Calculated properties

low-density non-crystalline InGaZnO4 (mass density 4.75 g/cm³), In atom (bonded to 5 O and 1 H; to 6 O without the defect; 2.30 Å from the defect) at an O vacancy holding one H (charge -1; as H on metal; the missing O was bonded to 1 In, 2 Ga and 1 Zn; nearest metals Ga at 1.9 Å, Ga at 2.2 Å, In at 2.3 Å, Ga at 2.9 Å and Zn at 3.0 Å) by r2SCAN meta-GGA (remark: such values missed their lab check, which had only other elements; a learned potential made the glass; metals trap two of the electrons, and in HSE06 such forms are almost never as stable as charge +1) → ¹¹⁵In NQCC (C_Q) -218 MHz, asymmetry parameter η of the electric field gradient tensor 0.81